Computed values

[r2SCAN+rVV10] a free-standing (111) film of 2 cation layers cut from polar orthorhombic (Pca21) HfO2, polar axis c, with 4 H2O taken up on each face and 1 × (H⁺ taken off on the positive face and H⁺ added on the negative face) per 45 Å² cell (remark: not checked against measurements): mean cation–anion bond length in cation layer 1 (numbered from the positively polarized face) = 2.137 Å, mean cation–anion bond length in cation layer 2 (numbered from the positively polarized face) = 2.130 Å